r2SCAN+U predicts that CoGaNbO6 (space group C2) has a V/N of 12 A^3/atom. DFT-r2SCAN predicts that Mo3Mn (space group P4/mmm) has a largest site-resolved magnetic moment of 3.08 μ_B, a μ0M of 0.36 T, a Fermi-level spin polarization magnitude of 20 % and a min(E_non-FM) − EFM of 118 meV per magnetic atom. DFT-r2SCAN gives Fe7Al (space group R-3m) a modulus of rigidity of 64 GPa and an E-modulus of 169 GPa. r2SCAN+U predicts that Li2Cu3O4 (space group C2/m) has a total magnetic moment per atom of 0.0 Bohr magnetons per atom.